Simulation summary

1. monoclinic HfO2(001) hydroxylated to 7.6 bridged OH groups/nm², O atom (bonded to H and C; donating an H bond to O) of intact adsorbed acetylacetone (enol), adsorbate coverage of 0.95 per nm²: r2SCAN on r2SCAN+rVV10 geometries (remark: at best metastable, as a reacted form is lower) Bader charge of O (ground state) -1.27 e, Bader charge of O (with the core hole, counting its charge) -0.75 e, adsorbate's gain of Bader electrons with the core hole (which overstates the charge transfer) 0.15
2. monoclinic ZrO2(001) hydroxylated to 7.5 bridged OH groups/nm², surface O atom (bonded to 2 Zr, and to Hf of the adsorbate; 0.7 Å below the adsorbate-free surface's top heavy atom; one of 2 alike) beside the adsorbed product of the step O-Hf(NMe2)3* + H2O → O-Hf(NMe2)2(OH)* + HNMe2 (earlier: Hf(NMe2)4 binds at O-H and loses NMe2 as HNMe2), adsorbate coverage of 0.93 per nm²: r2SCAN on r2SCAN+rVV10 geometries (remark: the product may have lower forms) Bader charge of O (ground state) -1.32 e, Bader charge of O (with the core hole, counting its charge) -0.81 e, range of the initial-state O 1s shifts over the like atoms (highest less lowest) 0.34 eV
3. hydroxylated hexagonal La2O3(0001) (10.0 OH/nm²), O atom (in AlClHO; bonded to H and Al; accepting an H bond from O) of the adsorbed product of the step O-AlMeCl* + H2O → O-AlCl(OH)* + CH4 (earlier: AlMe2Cl monomer binds at O-H and loses Me as CH4), adsorbate coverage of 0.83 per nm²: r2SCAN on r2SCAN+rVV10 geometries (remark: one of several forms of this termination; the surface is metastable, as it has a lower form; the product may have lower forms) Bader charge of O (ground state) -1.47 e
4. surface-hydroxylated (0001) α-Al2O3 (areal density of bridging OH = 15.3 nm⁻²), surface O atom (bonded to H and 2 Al, and to Al of the adsorbate; donating 2 H bonds to O; level with the adsorbate-free surface's top heavy atom; one of 3 alike) beside intact adsorbed AlI3, adsorbate coverage of 0.73 per nm²: r2SCAN on r2SCAN+rVV10 geometries Bader charge of O (ground state) -1.56 e, Bader charge of O (with the core hole, counting its charge) -0.99 e, range of the initial-state O 1s shifts over the like atoms (highest less lowest) 0.09 eV